First-principles data

compound, symmetry, case, method, calculated Eg (direct) [eV]
trigonal NaO9Rb2Ta3, P-3m1, lattice fixed to that of K2NaTa3O9, LDA, 2.311